Computed values

| Crystal | Symmetry | Method | CIE 1976 lightness | a* | b* | Colour coordinate C* (CIELAB) |
|---|---|---|---|---|---|---|
| SmAuSn | P63mc | r2SCAN | 81 | -2 | 4 | 4 |
| La₇Co₂Ga₂ | No. 65 | r2SCAN | 80 | 1 | 0.00 | 1 |
| Hf2NbSn | P4/mmm | r2SCAN | 75 | 2 | -1 | 3 |
| ScV₆Sn₆ | No. 191 | r2SCAN | 73 | 1 | 4 | 4 |
| Pd₃InSn₂ | No. 11 | r2SCAN | 79 | 4 | -2 | 4 |
| In₂SnSe₄ | No. 12 | r2SCAN+rVV10 | 67 | -1 | -3 | 3 |
| TiRhZnAl | No. 216 | r2SCAN | 78 | 6 | 7 | 9 |
| FeAgZn₄ | No. 123 | r2SCAN | 82 | 5 | -3 | 5 |
| CaYPdZn | No. 38 | r2SCAN | 83 | 3 | 5 | 6 |
| CrCo₂Zn₂ | No. 139 | r2SCAN | 80 | 1 | -2 | 3 |
| Ta₃NiC | No. 63 | r2SCAN | 78 | 2 | 8 | 8 |
| Th₂Au | No. 140 | r2SCAN | 89 | 0.00 | 2 | 2 |